{"compound": "ordered Cs₁.₅Rb₀.₅Te", "space_group": "P4̄m2, No. 115", "system": "+1.5% biaxial strain parallel to (001), zero out-of-plane strain", "method": "DFT-r2SCAN", "lowest zone-center optical phonon frequency (negative if imaginary) [cm-1]": 35.89, "one-third of the trace of the high-frequency dielectric tensor": 3.242, "long-wavelength refractive index n_∞ averaged over polarisation directions": 1.800, "birefringence Δn (n_e − n_o)": -0.003}
{"compound": "B8 Cd1 Ta3", "space_group": "P6/mmm, No. 191", "method": "DFT-PBEsol", "lowest zone-center optical phonon frequency (negative if imaginary) [cm-1]": -66.79}
{"compound": "Au1 Ba1 Cu1 F6", "space_group": "C2, No. 5", "method": "DFT-PBEsol", "lowest zone-center optical phonon frequency (negative if imaginary) [cm-1]": 55.96}
{"compound": "TlAuI2", "space_group": "C2/m", "system": "+0.5% uniaxial strain along [001]", "method": "DFT-PBEsol", "lowest zone-center optical phonon frequency (negative if imaginary) [cm-1]": 27.89, "one-third of the trace of the high-frequency dielectric tensor": 6.493, "long-wavelength refractive index n_∞ averaged over polarisation directions": 2.548}